DFT results

a free-standing (-111) film of 6 cation layers cut from monoclinic (P21/c) Hf0.5Zr0.5O2, Hf and Zr in alternate planes, bare, doped with 1 Ti for Hf per 44 Å² cell, dopants in the outermost cation layer | PBEsol on r2SCAN+rVV10 geometries (remark: the same calculation in r2SCAN+rVV10 missed its lab check) | dopant segregation energy from the center of the film (negative when segregation is favored) -0.245 eV per Ti